DFT results

- uncovered (0001) face of ruthenium, band of the Ru-S stretch of S bonded to C and three Ru (mixed with the skeletal bend at Ru bonded to 9 Ru and S; skeletal bend at S bonded to C and three Ru; the higher in wavenumber of 2 such; one mode per cell) at the reacting site after the step EtSH → SEt* + H* (EtSH dissociates at a bond to H), lateral cell size 1.0 nm²: rev-vdW-DF2 (remark: the product may have lower forms) d<sub>avg</sub> of the bonds involved in the stretching mode 2.308 Å
- bare CoSi2(111), ending in a Si-Co-Si trilayer, reacted H2S (split into SH (on Co and Si) and H (on Co)), coverage 0.91 per nm²: r²SCAN on r²SCAN+rVV10 geometries (remark: other products may be lower) work function of the adsorbate-covered surface 4.96 eV
- AlN(0001) with 3/4 ML NH<sub>2</sub> and 1/4 ML NH<sub>3</sub> on the top-layer Al atoms, reaction N-H* + MoO2(acac)2 → N-MoO2(acac)* + Hacac (MoO2(acac)2 = bis(acetylacetonato)dioxomolybdenum), lateral cell area: 1.00 nm²: optB88-vdW//r²SCAN+rVV10 (remark: not checked against measurements; other bonds change too; the polar slab has an unscreened field) reaction energy from the separated reactants to the separated products 0.03 eV
- amorphous InGaZnO4 of low density (5.53 g/cm³), O atom (bonded to 2 Ga and 2 Zn; to 1 Ga and 2 Zn without the defect; 2.35 Å from the defect) at interstitial H (charge -1; as H on metal; nearest metals Ga at 1.6 Å, Zn at 1.7 Å, Ga at 3.1 Å, Ga at 3.1 Å and Ga at 3.1 Å): DFT-r2SCAN (remark: such values missed their lab check; a learned potential made the glass; usually not the lowest form at this charge) ¹⁷O quadrupolar coupling constant C_Q 2.84 MHz, electric field gradient asymmetry parameter 0.75
- H-terminated Si(100)-(2×1), one H per surface dimer atom, reaction Si-H* + MoOF4 → Si-F* + MoHOF3, lateral cell area: 1.18 nm²: HSE06-D3(BJ)//r²SCAN+rVV10 (remark: r2SCAN+rVV10 missed its lab check on barriers) apparent activation energy relative to the separated reactants 0.50 eV
- amorphous HfO<sub>2</sub>/amorphous In<sub>3</sub>GaZn<sub>2</sub>O<sub>8</sub> heterostructure, added N atom (bonded to 1 H at 1.02 Å, 1 Zn at 2.07 Å and 3 In at 2.15 to 2.36 Å; 2.6 Å into the amorphous In3GaZn2O8 from the interface) at N on O's site with added H (charge 0; 2.4 Å into the amorphous In3GaZn2O8 from the interface) in a stack: r²SCAN ΔSCF on HSE06 geometries (remark: atoms' shifts narrowly missed their lab check; one small model of the interface; a lower structure may be missing) N 1s core-level binding energy referenced to the a-In<sub>3</sub>GaZn<sub>2</sub>O<sub>8</sub> VBM (calibrated against one experimental line) 395.47 eV
- monoclinic (P21/c) Hf0.5Zr0.5O2 with N on 6.25% of the anion sites and compensating vacancies on 3.12% of the O sites, stress-free, one quasi-random Hf16Zr16O58N4 cell: r²SCAN+rVV10 mean static relative permittivity at constant strain 18.2, smallest principal value of ε<sub>r</sub>^S (static) 15.8, intermediate principal clamped static permittivity ε^S 19.2, maximum principal value of the clamped static dielectric tensor (constant strain) 19.5
- neutral Cd atom interacting with a neutral Ba atom in vacuum, state: lowest found, energy reference: free atoms: scalar-relativistic CCSD(T) (remark: not checked against measurements) interaction energy ΔE<sub>int</sub> at 0.45 Å 4877.2 eV, interaction energy ΔE<sub>int</sub> at 0.5 Å 3600.8 eV, interaction energy ΔE<sub>int</sub> at 0.7 Å 1187.6 eV, interaction energy ΔE<sub>int</sub> at 0.8 Å 748.5 eV, interaction energy ΔE<sub>int</sub> at 0.9 Å 473.6 eV, interaction energy ΔE<sub>int</sub> at 1 Å 299.6 eV